Simulation summary

Task: estimate the DFT (r2SCAN) result for CuMnAs [P4/nmm] (remark: not the ground state; doubtful: it relaxed to a cell whose proportions differ from the given one's by over 8%).
Answer: volume per atom 15.3 Å3/atom